Calculated properties

[HSE06 hybrid DFT] 3C-SiC (space group F-43m), Hf on C's site: lower limit of the stable charge states = 0.00 e
[DFT (PBEsol)] perovskite-type SrHfO3 incorporating 2 H in the interstices and 1 vacancy on the Sr sublattice per 8 formula units, lowest arrangement found, stress-free, space group Pm, pseudocubic axes a ≤ b ≤ c, single domain at 0 K and fixed strain (remark: the same calculation in r2SCAN+rVV10 missed its lab check): lowest principal static k-value = 26.4, intermediate principal value of the static permittivity tensor = 27.8, largest principal static dielectric constant = 30.1